DFT results

rhombohedral gold aluminum iron oxide (Au2AlFeO4) [R-3m, rhombohedral]
functional: DFT-PBEsol
remark: doubtful
G_Hill: 60.44 GPa
modulus of elasticity (Hill average): 164.8 GPa
C11: 277.9 GPa
C12: 151.9 GPa
C13: 135.9 GPa
C33: 437.5 GPa